First-principles data

formula	symmetry	theory	average distance from the Ta site to the atoms in its nearest-neighbour shell [angstrom]
TiTaO4	C2/m	r²SCAN	1.791